Formula; Space group; Theory; Plasma frequency [eV]; Rms Fermi velocity [×10⁵ m/s]; Resistivity times mean free path [×10⁻¹⁶ Ω m²]; Lowest plasma frequency [eV]; Highest plasma frequency [eV]; Resistivity times mean free path along best axis [×10⁻¹⁶ Ω m²]
Sr2GaBi5; I4mm; r²SCAN+rVV10; 5.34; 7.88; 14.9; 4.29; 5.79; 12.8
SmAgPb; P6_3mc; DFT-r2SCAN; 1.74; 4.81; 91.2; 1.21; 1.95; 76.8
NiGaS2; R3m; DFT-r2SCAN; 3.19; 4.12; 20.2; 1.91; 3.67; 15.3
DyPtGe; Pnma; DFT-r2SCAN; 4.01; 5.47; 17.7; 3.43; 4.87; 11.9
La4RuIr2; C2/m; DFT-r2SCAN; 2.76; 3.83; 27.0; 2.41; 3.19; 21.0
Cu9Zn2Ga; P4/mmm; DFT-r2SCAN; 8.32; 10.6; 7.69; 8.18; 8.39; 7.44
Y6GaTe3Se2; C2/m; r²SCAN+rVV10; 3.67; 5.96; 22.5; 2.89; 4.02; 18.4
Ta6Mo5Zn; Immm; DFT-r2SCAN; 4.27; 4.20; 12.6; 3.81; 4.52; 10.8